Cd<sub>2</sub>AsI (space group P3m1, No. 156); DFT (LDA); computed VBM–CBM gap: 0.0 eV
CsCl-type RuSi (space group Pm-3m), (110) surface, 16.6 Å film; DFT-PBE; average nearest-neighbor distance: 2.498 Å; distance between the top and bottom atomic planes of the slab: 14.62 Å; separation of the closest pair of atoms: 2.434 Å